Simulation summary

At the r2SCAN level, monoclinic NaAuCl4 in C2/c shows an average Na-site bond length (10 nearest neighbors) of 3.262 Å.